First-principles data

We ran DFT (r2SCAN) on Cu2HgPbSe4 (I-42m, no. 121) and found that its lowest optical phonon at the zone centre (negative if imaginary) is 37.49 cm⁻¹.
We ran optPBE-vdW on In4Bi3N (P-43m, no. 215) and found that its density of states within about 0.4 eV of the Fermi level is 0.533 states/eV per atom.
We ran DFT (PBEsol) on Na4BaP2 (R-3m, no. 166) and found that its volume is 24.8 Å³/atom.
We ran optB88-vdW on ordered HgS0.5Se0.5 (I4_1/amd, no. 141) (at 2 GPa) and found that its density of states within about 0.2 eV of the Fermi level is 0.468 states/eV per atom.